DFT results

intermetallic HfIr2Zn (space group Fm-3m), neutral missing Ir atom (V(Ir)), 32 atoms per supercell
functional: r²SCAN
average nearest-neighbor outward relaxation at the defect site: -0.075 Å
maximum host-atom displacement Δr_max: 0.107 Å

MoSSe (space group Pnnm), nanosheet, 1 layer thick
functional: LDA
harmonic average of the effective mass of holes over crystal directions: 0.582 m0

(0001) intermetallic Mg3Au2Ag2 surface (space group R-3m), 20.1 Å thick film
functional: EAM (force field)
E_surf: 1.07 J/m²

Cd2Zn3S4Se (space group I-4m2)
functional: MACE-MPA-0 (machine-learned potential)
V/N: 23.2 A^3/atom

zinc blende magnesium selenide, Mg-site Rh (Rh(Mg)), x_Rh = 6.25%
functional: DD-RSH-CAM
calculated maximum bandgap in the neighbourhood of the Fermi energy: 3.701 eV
calculated energy of the lowest unoccupied state relative to the highest occupied state: 3.701 eV
net μ_spin per cell: 3 μB
highest spin magnetic moment among all atomic sites: 2.140 μB
experiment: undoped MgSe (zinc blende, F-43m): band gap 4.05 eV (300 K)

cobalt nickel zinc carbide (Co4Ni2Zn2C) (space group P4/mmm)
functional: GGA-PBEsol
V/N: 10.5 A^3/atom

LaPd9In2 (space group P4/mmm)
functional: TM
density of states within about 0.4 eV of the Fermi energy: 0.673 states/eV per atom

HfNi3Zn2 (space group P-3m1), (10-10) surface, 10.8 Å film
functional: BLYP
remark: doubtful: it includes the strain energy of another functional's geometry
E_surf: 1.59 J/m²

SrAuZn3 (space group I4mm)
functional: GGA-PBEsol
calculated band gap: 0.00 eV

(11-20) BeSrSbH surface (space group P3m1), 16.8 Å thick film
functional: PET-OMat-S (machine-learned potential)
E_surf: 0.63 J/m²

zinc blende gallium nitride, Ga-site Cd (Cd(Ga)), 1 out of 16
functional: GGA-PBEsol
calculated maximum bandgap in the neighbourhood of the Fermi energy: 1.448 eV
calculated energy of the lowest unoccupied state relative to the highest occupied state: 0.000 eV
experiment: undoped GaN (zincblende, F-43m): band gap 3.23 eV (direct, modulated photoreflectance)

calcium vanadium germanide (CaVGe3) (space group P63/mmc), (10-10) face, 15.9 Å thick film
functional: r²SCAN
mean distance to the closest neighbouring atom: 2.630 Å
slab thickness d between the centres of the outermost atoms: 14.92 Å
shortest interatomic contact: 2.514 Å